DFT results

| Formula | Symmetry | Theory | Remark | Result |
|---|---|---|---|---|
| MgCd3Se4 | P-43m | rev-vdW-DF2 | - | volume 28.4 Å³ per atom |
| half-Heusler TaFeSb | F-43m | DFT-PBEsol | - | rise of pressure for each kelvin at fixed volume and 300 K by PBEsol 3.60 MPa/K; absolute value of the mean linear thermal expansion at 300 K by PBEsol 6.3 10⁻⁶/K |
| Ra2LuSbO6 | Fm-3m | DFT-r2SCAN | - | density-of-states mass of the electrons 0.33 mₑ; electron mass in the lightest direction 0.34 mₑ; electron mass in the heaviest direction 0.34 mₑ; electrons' distance to the next band at their edge 1.93 eV; density-of-states mass of the holes 12.87 mₑ; hole mass in the lightest direction 2.89 mₑ |
| Ca2MgRh5Si2 | #127 | a learned potential, at 300 K with vibrations, on a structure that the potential relaxed and DFT didn't | - | volume at 300 K with vibrations by a learned potential 16.24 Å³ per atom |
| RhPSe | #198 | DFT-r2SCAN | - | net moment 0.00 μB per atom |
| LuZrCN | #123 | DFT-PBEsol | - | resistivity at 300 K of a square wire 8 nm wide 37.0 μΩ cm |
| Rb2TlPo6 | I4/mmm | r2SCAN+rVV10 | - | width of the hyperbolic range of photon energy 3.03 eV; chroma C* 6; lightness L* 86; redness a* -2; yellowness b* 6; least plasma energy over polarisations 0.44 eV |
| LuTa2B6 | #191 | r2SCAN, for the best-conducting or the mean polarisation | - | energy of the lowest plasmon for the best-conducting or the mean polarisation 22.42 eV |
| ordered CuAs1.5P0.5 | #148 | DFT-r2SCAN | - | energy of formation 0.11 eV per atom |
| RbI2F | P4/mmm | DFT-HSE06 | - | calculated least direct gap 1.93 eV; calculated band gap with spin-orbit coupling 1.59 eV |
| KTl2GaF6 | #225 | DFT-r2SCAN | without LO-TO splitting | top optical phonon 550 cm⁻¹ |
| NaCl-type ThGe | - | isotropic Eliashberg theory in PBEsol | - | superconducting temperature by isotropic Eliashberg theory 0.0 K |
| Hg3Ge | #166 | DFT-PBE | - | density 8.34 g/cm³; energy above competing phases 134 meV/atom; cohesive energy 0.92 eV/atom; states at Fermi level 0.39 per eV per atom |
| Na2SrPdBi4 | P4/nmm | r2SCAN+rVV10 | - | calculated band gap 0.00 eV |
| ordered PtHg0.5Zn0.5 | #123 | DFT-r2SCAN | - | energy of formation -0.33 eV per atom |
| Ac2MgZrO6 | #14 | PBE0 | - | band gap by PBE0 5.72 eV |